First-principles data

Rh2B in Pnma, r2SCAN structure, axes b < a < c; hybrid DFT (HSE06); product ρλ of resistivity and mean free path (constant mean free path, along a) 12.5 ×10⁻¹⁶ Ω m²; product ρλ of resistivity and mean free path (constant mean free path, along b) 10.8 ×10⁻¹⁶ Ω m²; product ρλ of resistivity and mean free path (constant mean free path, along c) 18.4 ×10⁻¹⁶ Ω m²; product ρλ of resistivity and mean free path (constant mean free path, from the conductivity's mean over directions) 13.2 ×10⁻¹⁶ Ω m²
Ru2Al3 in I4/mmm, #139; TASK (remark: not checked against measurements); product ρλ of resistivity and mean free path (constant mean free path, along a) 13.7 ×10⁻¹⁶ Ω m²; product ρλ of resistivity and mean free path (constant mean free path, along c) 34.8 ×10⁻¹⁶ Ω m²; product ρλ of resistivity and mean free path (constant mean free path, averaged over directions) 17.1 ×10⁻¹⁶ Ω m²
CaNi2Si2 in I4/mmm; r²SCAN + spin-orbit coupling (remark: not checked against measurements); product ρλ of resistivity and mean free path (constant mean free path, along a) 8.80 ×10⁻¹⁶ Ω m²; product ρλ of resistivity and mean free path (constant mean free path, along c) 11.4 ×10⁻¹⁶ Ω m²; product ρλ of resistivity and mean free path (constant mean free path, averaged over directions) 9.52 ×10⁻¹⁶ Ω m²
tetragonal YC2; DFT (PBEsol) (remark: not checked against measurements); product ρλ of resistivity and mean free path (constant mean free path, along a) 11.7 ×10⁻¹⁶ Ω m²; product ρλ of resistivity and mean free path (constant mean free path, along c) 8.09 ×10⁻¹⁶ Ω m²; product ρλ of resistivity and mean free path (constant mean free path, averaged over directions) 10.2 ×10⁻¹⁶ Ω m²